DFT results

Task: estimate the r2SCAN ΔSCF on r2SCAN+rVV10 geometries result for a surface Hf atom (bonded to 6 O, and to O of the adsorbate; 1.4 Å below the adsorbate-free surface's top heavy atom; one of 3 alike) beside intact adsorbed dicobalt hexacarbonyl tert-butylacetylene on pristine monoclinic HfO2(-111) (adsorbate coverage of 0.76 per nm²) (remark: its lab check passed, but had no case like this; at best metastable, as a reacted form is lower; less sure for a transition metal in a compound).
Answer: initial-state part of BE(Hf 4f7/2) − BE(substrate Hf 4f7/2) 0.08 eV